Computed values

r2SCAN gives a Zn atom (bonded to 4 O; 2.51 Å from the defect) at an O vacancy holding two H (charge +2; as one H on metal and a hydroxyl; the missing O was bonded to 2 Ga and 2 Zn; nearest metals Ga at 1.9 Å, Zn at 1.9 Å, Ga at 2.4 Å, Zn at 2.5 Å and Zn at 3.3 Å) in Ga-Zn-O in the amorphous phase (Ga:Zn at. ratio 2:1) (remark: not checked against measurements; a learned potential made the glass; without the cell's charged background, about 0.2 eV higher per unit of positive charge; with the core hole its sign may differ) an initial-state Zn 1s binding-energy shift (relative to its element's mean in the defect-free film) of 0.39 eV and an initial-state Zn 1s binding-energy shift (relative to the same atom without the defect) of 0.12 eV.
r2SCAN gives a Zn atom (bonded to 4 O and 1 H; to 4 O without the defect; 2.05 Å from the defect) at interstitial H (charge -1; as H on metal; nearest metals Zn at 1.7 Å, Ga at 2.0 Å, Zn at 2.0 Å, Ga at 3.1 Å and Zn at 3.2 Å) in amorphous In-Ga-Zn oxide (In:Ga:Zn = 2:1:2) (remark: not checked against measurements; a learned potential made the glass; usually not the lowest form at this charge; without the cell's charged background, about 0.2 eV higher per unit of positive charge; with the core hole its sign may differ) an initial-state Zn 1s binding-energy shift (relative to its element's mean in the defect-free film) of 0.18 eV and an initial-state Zn 1s binding-energy shift (relative to the same atom without the defect) of 0.11 eV.
r2SCAN predicts that a Zn atom (bonded to 4 O; 3.56 Å from the defect) at an O vacancy (charge 0; the missing O was bonded to 2 In and 1 Zn; nearest metals Zn at 1.2 Å, In at 1.9 Å, In at 2.1 Å, Zn at 3.2 Å and Zn at 3.4 Å) in amorphous In-Zn oxide (In:Zn = 1:3) (remark: not checked against measurements; a learned potential made the glass; with the core hole its sign may differ) has an initial-state Zn 1s binding-energy shift (relative to its element's mean in the defect-free film) of 0.31 eV and an initial-state Zn 1s binding-energy shift (relative to the same atom without the defect) of -0.01 eV.
r2SCAN predicts that a Zn atom (bonded to 4 O; 3.38 Å from the defect) (the lower in shift of 2 such) at an O vacancy holding one H (charge +1; as H on metal; the missing O was bonded to 1 Ga and 2 Zn; nearest metals Ga at 1.8 Å, Zn at 1.9 Å, Zn at 2.4 Å, Zn at 3.3 Å and Zn at 3.4 Å) in Ga-Zn-O in the amorphous phase (Ga:Zn at. ratio 1:2) (remark: not checked against measurements; a learned potential made the glass; without the cell's charged background, about 0.2 eV higher per unit of positive charge; with the core hole its sign may differ) has an initial-state Zn 1s binding-energy shift (relative to its element's mean in the defect-free film) of -0.04 eV and an initial-state Zn 1s binding-energy shift (relative to the same atom without the defect) of 0.11 eV.
r2SCAN gives a Zn atom (bonded to 4 O; 3.52 Å from the defect) at an O vacancy with one H 2.2 Å away (charge -1; as H on metal; the missing O was bonded to 2 In and 1 Zn; the metals nearest to the vacant site are Zn at 1.7 Å, In at 1.7 Å, In at 1.9 Å, Zn at 3.1 Å and Zn at 3.5 Å) in In-Zn-O in the amorphous phase (In:Zn at. ratio 1:1) (remark: not checked against measurements; a learned potential made the glass; it may ionize in a larger cell; metals trap two of the electrons, and in HSE06 such forms are almost never as stable as charge +1; without the cell's charged background, about 0.2 eV higher per unit of positive charge; with the core hole its sign may differ) an initial-state Zn 1s binding-energy shift (relative to its element's mean in the defect-free film) of -0.15 eV and an initial-state Zn 1s binding-energy shift (relative to the same atom without the defect) of -0.01 eV.
r2SCAN gives a Zn atom (bonded to 4 O and 1 H; to 4 O without the defect; 2.17 Å from the defect) at interstitial H (charge -1; as H on metal; nearest metals Zn at 1.9 Å, In at 1.9 Å, Zn at 2.2 Å, Zn at 2.5 Å and Zn at 3.2 Å) in amorphous In-Ga-Zn oxide (In:Ga:Zn = 1:1:4) (remark: not checked against measurements; a learned potential made the glass; usually not the lowest form at this charge; includes a lasting rearrangement of the glass; without the cell's charged background, about 0.2 eV higher per unit of positive charge; with the core hole its sign may differ) an initial-state Zn 1s binding-energy shift (relative to its element's mean in the defect-free film) of -0.27 eV and an initial-state Zn 1s binding-energy shift (relative to the same atom without the defect) of -0.30 eV.
r2SCAN predicts that a Zn atom (bonded to 5 O; 3.88 Å from the defect) at an O vacancy holding one H (charge -1; as H on metal; the missing O was bonded to 3 Ga; nearest metals Ga at 1.6 Å, Ga at 2.1 Å, Ga at 2.2 Å, Zn at 3.2 Å and Ga at 3.6 Å) in Ga-Zn-O in the amorphous phase (Ga:Zn at. ratio 5:1) (remark: not checked against measurements; a learned potential made the glass; metals trap two of the electrons; without the cell's charged background, about 0.2 eV higher per unit of positive charge; with the core hole its sign may differ) has an initial-state Zn 1s binding-energy shift (relative to its element's mean in the defect-free film) of -0.16 eV and an initial-state Zn 1s binding-energy shift (relative to the same atom without the defect) of -0.04 eV.
r2SCAN gives a Zn atom (bonded to 4 O; 2.39 Å from the defect) at interstitial H (charge +1; as a hydroxyl; nearest metals Zn at 2.4 Å, Zn at 2.4 Å, Zn at 2.6 Å, Ga at 2.8 Å and Zn at 2.8 Å) in amorphous In-Ga-Zn oxide (In:Ga:Zn = 1:3:6) (remark: not checked against measurements; a learned potential made the glass; includes a lasting rearrangement of the glass; without the cell's charged background, about 0.2 eV higher per unit of positive charge; with the core hole its sign may differ) an initial-state Zn 1s binding-energy shift (relative to its element's mean in the defect-free film) of -0.06 eV and an initial-state Zn 1s binding-energy shift (relative to the same atom without the defect) of 0.29 eV.